DFT results

Ca4Zr3O10 in I4/mmm | r2SCAN+rVV10 | E_f -3.42 eV atom⁻¹
CoPtW2P4 in P-3m1 | HSE06 hybrid DFT | E_f -0.45 eV atom⁻¹
TaWSi2As2 in P4mm | PET-OMAD-S (machine-learned potential) | E_f -0.39 eV atom⁻¹
SbInS3 in R3c | MACE-MPA-0 (machine-learned potential) | E_f -0.34 eV atom⁻¹
Sr2SeTe in P4/mmm | rev-vdW-DF2 | E_f -1.95 eV atom⁻¹
ZnSiPBi in I212121 | HSE06 hybrid DFT | E_f 0.00 eV atom⁻¹
TaAlRu3 in Cmcm | PET-MAD-S 1.6 (machine-learned potential) | E_f -0.51 eV atom⁻¹
CsKPtH2 in R3m | SevenNet-l3i5 (machine-learned potential) | E_f -0.31 eV atom⁻¹
WNbRuNi in Pmmm | SCAN | E_f -0.05 eV atom⁻¹
Ba3Ag2Cd2As4 in P-3m1 | WC | E_f -0.76 eV atom⁻¹
MnGa2 in P4/mmm | r2SCAN meta-GGA | E_f -0.16 eV atom⁻¹
Mg2PtAuGa in C2/c | r2SCAN+rVV10 (remark: doubtful: it includes the strain energy of another functional's geometry) | E_f -0.63 eV atom⁻¹